compound & symmetry & functional & remark & mixing energy relative to Ag and Pd in the P63/mmc structure [meV atom⁻¹] \\
\hline
Ag$_3$Pd$_5$ & Imm2 & mBEEF & doubtful: it includes the strain energy of another functional's geometry & -37.22 \\